Calculated properties

We ran r2SCAN+rVV10 on tetragonal CuAl2AsSe2 (I-4m2) and found that its formation energy E_f of the most favorable swap defect between two different elements is 0.74 eV.